Simulation summary

With BEEF-vdW on rescaled rev-vdW-DF2 geometries, we obtain for N penetration into Cu(100) (1.7 N atoms/nm², from the lowest-energy site within 2.15 Å below the surface to the lowest-energy site at a depth of 2.15–4.3 Å) an overall activation energy (no ZPE) of 0.46 eV.
Calculations on F penetration into Ru(0001) (1.7 F atoms/nm², from its most stable site on the surface to that 2.15 to 4.3 Å deep) with RPBE on rescaled rev-vdW-DF2 geometries (remark: not checked against measurements) yield an overall activation energy (no ZPE) of 7.73 eV.
With ωB97M-V//r2SCAN+rVV10, we obtain for the etch step (*NH)2(*O)SiF + HF(g) + HF(g) → (*NH)(*O)SiF2···*NH2 + HF(g) (HF adding across the Si-N back bond, with a second HF as the proton's relay; NH in place of two of the site's O neighbours) on hydroxylated α-cristobalite SiO2(101) with 4.9 single silanols per nm² (cell area 1.63 nm²) (remark: r2SCAN+rVV10 missed its lab check on barriers; a better way to the gas may need less; a higher saddle may lie on the way; the saddle covers only a later part of the step) an effective barrier including desorption, defined as the largest rise from any state to a later state of 0.62 eV.
Calculations on N penetration into W(110) (θ_N = 1.8 atoms/nm², lowest surface minimum → lowest subsurface minimum ≤ 2.15 Å deep) with r2SCAN+rVV10 on rescaled rev-vdW-DF2 geometries yield an overall activation energy (no ZPE) of 2.90 eV.
With RPBE//r2SCAN+rVV10, we obtain for the etch step *HfF4 + *O + HF(g) + H2O(g) → *HfF4-F + *O-H + H2O(g) (HF splitting its H-F bond over HfF4 and O, with H2O as the proton's relay) on a-HfO2 with an areal fluorine density of 6.7×10¹⁴ cm⁻² (Hf site with initial d(Hf–O) = 1.96, 2.03, 2.03 Å and d(Hf–F) = 2.16, 2.18, 2.25, 2.43 Å, 1.19 nm² supercell) (remark: not checked against measurements; a barrierless path may exist; a higher saddle may lie on the way; one patch of a glass that a learned potential made; one site of one small amorphous model; other bonds change too; the saddle covers only a later part of the step; the surface is metastable, as it has a lower form) an effective barrier including desorption, defined as the largest rise from any state to a later state of 0.24 eV.
With RPBE on rescaled rev-vdW-DF2 geometries, we obtain for outward N diffusion at Ir(111) (N coverage 5.2 atoms/nm² (3 per cell), most weakly bound atom moving from its most stable subsurface site (depth ≤ 2.15 Å) to its most stable surface site, the rest staying adsorbed) (remark: not checked against measurements) an overall activation energy (no ZPE) of 0.43 eV.
With rev-vdW-DF2//r2SCAN+rVV10, we obtain for the reaction SiH3(g) + H* → SiH4(g) (abstraction by a radical) at a surface Si atom on H-passivated Si(110) (surface supercell of 1.25 nm²) (remark: r2SCAN+rVV10 missed its lab check on barriers; no saddle was found; the barrier from the intact adsorbed state is unknown) an energetic span of the reaction path, desorption included (largest rise from any state to a later one) of 0.16 eV.
Calculations on O penetration into Ta(110) (1.6 O atoms/nm², from the lowest-energy site within 2.15 Å below the surface to the lowest-energy site at a depth of 2.15–4.3 Å) with RPBE on rescaled rev-vdW-DF2 geometries yield an overall activation energy (no ZPE) of 0.76 eV.
Calculations on O penetration into Rh(111) (initial state: most stable surface site, final state: most stable subsurface site down to 2.15 Å, moving atom: the most weakly adsorbed of 3 O per cell (5.3 nm⁻²), others remain adsorbed) with rev-vdW-DF2 (remark: not checked against measurements) yield an overall activation energy (no ZPE) of 2.31 eV, a change in the energy barrier on including zero-point energy of 0.01 eV and a preexponential factor A at 300 °C of 4.4e+12 s⁻¹.